InGaBAlP4 (Pm), -2.4% uniaxial strain along [001] by PBEsol -> energy difference ΔE with respect to the unstrained lattice 4.982 meV/atom, uniaxial stress (tension positive) -3.443 GPa
Al6Y2Zr (P6/mmm), in the unit cell of Sc2ZrAl6 by MS0 -> DOS near E_F (about ±0.2 eV) 0.288 states/eV per atom
Al3W (P4/mmm) by PBEsol -> lowest ω_opt(Γ) (< 0 if imaginary) 87.87 1/cm
CHfN3Nb3 (P3m1), in the unit cell of HfZr3CN3 by r2SCAN-L -> calculated band gap 0.00 eV
Ge3In2K2O12Si (P1) by r2SCAN -> static dielectric constant 7.6
Mg3O4Zn (P3m1), -0.75% (0001) biaxial strain by PBE0 -> calculated band gap 4.56 eV
LiScNiSi (F-43m), +2.4% biaxial strain in the (001) plane, other dimensions held by PBEsol -> energy difference ΔE with respect to the unstrained lattice 11.93 meV/atom, average in-plane normal stress (+ tensile, − compressive) 5.967 GPa
PdRh2Sn (I4/mmm) by LDA -> calculated band gap 0.00 eV
In2NiZr3 (P-3m1) by PBEsol -> mass per unit volume 7.867 g/cm³, average nearest-neighbor distance 2.906 Å, lattice parameter along the a axis 4.775 Å, lattice parameter c 6.007 Å, average distance from the Ni site to its 14 nearest neighbors 3.127 Å
Ba2IrZnO6 (Fm-3m), -1% biaxial strain in the (001) plane by PBEsol (remark: not the ground state) -> cell volume per atom 12.9 Å³/atom
O3PdSr (P6_3mc) by PBEsol -> static dielectric constant 15.6
NbW2 (Cmmm) by LDA -> DOS near E_F (about ±0.2 eV) 0.446 states/eV per atom
BaBrCa2I5 (Cm) by HSE06 -> calculated band gap 4.99 eV
InOTi3 (Cmmm) by r2SCAN -> formation enthalpy -1.23 eV per atom
Zr2Fe2Al (Immm), +3% uniaxial strain along [100], other dimensions held by SevenNet-l3i5 (machine-learned potential) (remark: without LO-TO splitting) -> highest optical phonon frequency at Γ 288 1/cm
AlCaCoSi2 (I-4m2) by mBEEF -> cell volume per atom 16.1 Å³/atom